{"formula": "pristine iridium (111) substrate", "case": "surface Ir atom (bonded to 9 Ir, and to Cl and W of the adsorbate; 0.1 Å above the adsorbate-free surface's top heavy atom) beside intact adsorbed WOCl4, coverage 0.98 per nm²", "xc": "r2SCAN+rVV10", "remark": "partly dissociated, with a bond stretched by over 18%; at best metastable, as a reacted form is lower", "shortest bond length Ir-Ir [Å]": 2.70, "longest bond length Ir-Ir [Å]": 2.80, "bond length Ir-Cl (to the adsorbate) [Å]": 2.41, "bond length Ir-W (to the adsorbate) [Å]": 2.86}